First-principles data

* Hf$_3$S$_5$Se (space group Cm, no. 8): LDA (remark: doubtful: it includes the strain energy of another functional's geometry) formation energy -1.6 eV/atom
* AlHf$_2$ (space group P6$_3$/mmc, no. 194): rev-vdW-DF2 formation energy -0.3 eV/atom
* Ti$_2$HfZn$_3$N$_6$ (space group C2/m, no. 12): r²SCAN formation energy -1.0 eV/atom
* RhTi$_2$N (space group R$\bar{3}$m, no. 166): RPA@r2SCAN formation energy -1.2 eV/atom